Simulation summary

Q: What does r²SCAN give for cubic Th3Ge2Se2 (space group I2_13)?
A: The net magnetization is 0.00 Bohr magnetons per atom.

Q: What does r²SCAN give for monoclinic Na3Ag(PO4)2 (space group C2/m)?
A: The net magnetization is 0.00 Bohr magnetons per atom.

Task: estimate the LAK result for tetragonal BaZn2AlP3 (space group P4_2/mmc).
Answer: net magnetization 0.00 Bohr magnetons per atom

Task: estimate the r²SCAN result for GdPtIn (space group P-62m).
Answer: net magnetization 2.48 Bohr magnetons per atom

Task: estimate the r²SCAN result for Y4Ag4O9 (space group R3m).
Answer: net magnetization 0.12 Bohr magnetons per atom

Task: estimate the LAK result for orthorhombic K2SiP2 (space group Ibam).
Answer: net magnetization 0.00 Bohr magnetons per atom

Q: What does HSEsol give for Cs4Sb2I3Cl9 (space group Cm)?
A: The net magnetization is 0.00 Bohr magnetons per atom.

Q: What does r2SCAN+U give for farringtonite-type Co3(PO4)2?
A: The net magnetization is 0.00 Bohr magnetons per atom.

Task: estimate the r2SCAN+rVV10 result for monoclinic NiTi2S4 (space group Cm).
Answer: net magnetization 0.00 Bohr magnetons per atom

Task: estimate the PBE result for Ti2MoIr3Ga3 (space group P63/mcm).
Answer: net magnetization 0.00 Bohr magnetons per atom

Task: estimate the r²SCAN result for tetragonal VTcO4 (space group I4_1md).
Answer: net magnetization 0.00 Bohr magnetons per atom

Task: estimate the r²SCAN result for monoclinic Mn3Ge2 (space group C2/m).
Answer: net magnetization 0.00 Bohr magnetons per atom

Q: What does r²SCAN give for orthorhombic AlOsO4 (space group Cmmm)?
A: The net magnetization is 0.00 Bohr magnetons per atom.

Q: What does r²SCAN give for monoclinic Ca3Ni5Ga (space group C2/c)?
A: The net magnetization is 0.00 Bohr magnetons per atom.

Task: estimate the r²SCAN result for tetragonal Ni5ZnP (space group P4/mmm).
Answer: net magnetization 0.00 Bohr magnetons per atom

Task: estimate the r2SCAN+D4 result for S8O (space group Cm).
Answer: net magnetization 0.00 Bohr magnetons per atom